Calculated properties

hybrid DFT (HSE06) gives SrBeSi$_2$S$_6$ (space group I4/mcm) a computed energy band gap of 4.08 eV.
DFT (r2SCAN) gives NaSb$_3$O$_8$ (space group P2$_1$/c) a B$_0$ of 157 GPa.